Q: What does r2SCAN meta-GGA give for tetragonal GdCdPb2 (space group P4/mmm)?
A: The degree of elongation of the equilibrium particle shape is 1.08, the equilibrium crystal shape (ECS) flatness is 1, the area fraction of the dominant facet family in the Wulff shape is 73 %, the average surface energy of the equilibrium crystal shape is 0.59 J/m2, the E_form (5 nm NP) is -0.274 eV per atom and the equilibrium morphology sphericity is 0.92.

Q: What does the study of a defect (r2SCAN+rVV10, against HSE06's band edges) give for a Ge-on-Mg antisite defect (Ge_Mg) in tetragonal MgCdGe2As4 (space group I-4)?
A: The mid-gap defect formation energy in the most favourable chemical-potential limit is 1.00 eV.

Q: What does the study of a defect (r2SCAN, against HSE06's band edges) give for B incorporated on the C sublattice (B_C) in rhombohedral Ag2Zn(CO3)2 (space group R-3)?
A: The mid-gap defect formation energy in the most favourable chemical-potential limit is 0.78 eV.

Task: estimate the r2SCAN meta-GGA result for the (010) surface plane of orthorhombic YTi4N5 (space group Immm).
Answer: γ_surf 1.15 J/m2

Q: What does r2SCAN+rVV10 give for trigonal Bi3AuSe2 (space group P-3m1)?
A: The mass density is 9.79 g/cc, the formation energy ΔE_cp relative to the most competing phases is 43 meV/atom, the crystal binding energy relative to isolated atoms is 3.01 eV per atom and the DOS at E_F is 0.40 per eV per atom.

Q: What does r2SCAN meta-GGA give for tetragonal Mg2CdZnO4 (space group I-42m)?
A: The shear modulus is 38 GPa and the elastic modulus is 102 GPa.

Task: estimate the r2SCAN+rVV10 result for orthorhombic YMn2O5 (space group Pbam).
Answer: shear modulus 94 GPa and elastic modulus 241 GPa

Q: What does r2SCAN meta-GGA give for LiSrAlF6 (space group P-31c)?
A: The B_0 is 66 GPa.

Task: estimate the r2SCAN meta-GGA result for the (01-12) surface plane of rhombohedral Ca2RhZn6 (space group R-3m).
Answer: γ_surf 0.94 J/m2

Q: What does r2SCANh give for Ti2GaN (space group P63/mmc)?
A: The mass density is 5.83 g/cc and the formation energy ΔE_cp relative to the most competing phases is -42 meV/atom.
In experiments on it, the density is 5.75 g/cm³ (hexagonal, from lattice parameters).

Q: What does r2SCAN meta-GGA give for the (10-11) surface plane of hexagonal Nb2Fe3Al (space group P6_3/mmc)?
A: The γ_surf is 2.63 J/m2.

Task: estimate the r2SCAN meta-GGA result for orthorhombic Ho8CoCu8Pb7 (space group Fmm2).
Answer: mass density 10.74 g/cc, formation energy ΔE_cp relative to the most competing phases 121 meV/atom and DOS at E_F 0.32 per eV per atom

Task: estimate the r2SCAN meta-GGA result for the (11-20) surface plane of rhombohedral NiRh3Cd2 (space group R-3m) (treated as non-magnetic).
Answer: E_vac − E_F 4.43 eV

Task: estimate the r2SCAN+rVV10 result for the (01-12) surface plane of rhombohedral In6SnBr8 (space group R-3).
Answer: γ_surf 0.19 J/m2

Task: estimate the DFT (PBEsol) result for the (11-22) surface plane of hexagonal CuSb (space group P6_3/mmc).
Answer: E_vac − E_F 4.49 eV

Q: What does r2SCAN+rVV10 give for the (10-11) surface of GaSiO3 (space group P-31m) (remark: about 0.7 eV less on a face of like energy)?
A: The electron affinity (semilocal DFT) is 2.53 eV and the IE (semilocal DFT) is 7.13 eV.

Task: estimate the r2SCAN meta-GGA result for the (10-14) surface plane of rhombohedral Ag7In6 (space group R-3m).
Answer: γ_surf 0.61 J/m2

Q: What does r2SCAN meta-GGA give for orthorhombic LaTiN2 (space group Pmmn)?
A: The shear modulus is 86 GPa and the elastic modulus is 221 GPa.

Q: What does r2SCAN+rVV10 give for the (10-14) surface plane of rhombohedral Bi2AsTe (space group R-3m)?
A: The γ_surf is 0.37 J/m2.

Task: estimate the r2SCAN+rVV10 result for CrO2F2 (space group P21/c).
Answer: theoretical band gap E_g 2.87 eV

Q: What does DFT (PBEsol) give for rhombohedral Sc2SiTe (space group R-3m)?
A: The E_f is -0.98 eV per atom.

Task: estimate the r2SCAN meta-GGA result for CuCd2AlS4 (space group I-4).
Answer: mass density 4.27 g/cc, formation energy ΔE_cp relative to the most competing phases 7 meV/atom and crystal binding energy relative to isolated atoms 3.56 eV per atom

Task: estimate the an optimally tuned hybrid with spin-orbit coupling result for scheelite-type SrMoO4 (space group I41/a).
Answer: theoretical band gap E_g 6.12 eV

Q: What does r2SCAN meta-GGA give for cubic MgTi3C (space group Pm-3m) (treated as non-magnetic)?
A: The mass density is 3.90 g/cc, the crystal binding energy relative to isolated atoms is 5.06 eV per atom and the DOS at E_F is 0.563 per eV per atom.

Q: What does r2SCAN meta-GGA give for the (20-1) surface plane of moganite (SiO2)?
A: The γ_surf is 1.07 J/m2.
Experiment gives SiO2 (phase not stated) a mean surface energy of 0.287 J/m² (surface free energy in vacuo).

Q: What does r2SCAN meta-GGA give for the (20-1) surface plane of monoclinic Hf2Fe7 (space group C2/m)?
A: The γ_surf is 2.50 J/m2.

Q: What does r2SCAN meta-GGA give for tetragonal Ta3Mo4 (space group I4/mmm)?
A: The V/N is 16.5 Å³ per atom.

Q: What does r2SCAN meta-GGA give for the (100) surface plane of monoclinic Ta6NbW3 (space group P2_1/m)?
A: The γ_surf is 2.96 J/m2.

Q: What does r2SCAN meta-GGA give for orthorhombic Ca3Au2Bi2 (space group Immm)?
A: The E_f is -0.81 eV per atom.

Q: What does r2SCAN meta-GGA give for rhombohedral Ti3PtN (space group R-3c)?
A: The V/N is 13.6 Å³ per atom.

Task: estimate the r2SCAN+rVV10 result for Sn4SbSe7 (space group Cm).
Answer: mass density 5.90 g/cc, formation energy ΔE_cp relative to the most competing phases 39 meV/atom, crystal binding energy relative to isolated atoms 3.35 eV per atom and DOS at E_F 0.29 per eV per atom

Q: What does DFT (PBEsol) give for tetragonal K3Ta(O2)4 (space group I-42m)?
A: The B_0 is 34 GPa.